First-principles data

[r2SCAN+rVV10] Y2TeS (space group No. 160), (11-20) slab, 7.9 Å thick: density of states N(E) averaged over approximately EF ± 0.2 eV = 0.649 states/eV per atom
[mBEEF] TaPd2Cu (space group I4/mmm): density of states N(E) averaged over approximately EF ± 0.2 eV = 0.474 states/eV per atom, mean Fermi speed = 2.718 10⁵ m/s
[HSEsol] CrNi5Zn4 (space group No. 123), (1 1 0) slab, 5.5 Å thick (remark: doubtful: the cells may be in different spin or electronic states, so their differences needn't come from the stated change): density of states N(E) averaged over approximately EF ± 0.2 eV = 0.279 states/eV per atom
[HSE06] CaMn4Ge6 (space group No. 121), (1 0 0) slab, 9.5 Å thick: density of states N(E) averaged over approximately EF ± 0.2 eV = 0.316 states/eV per atom, spin polarisation of the electronic states near the Fermi level = -7.73 %, maximum site-projected spin moment = 4.163 μB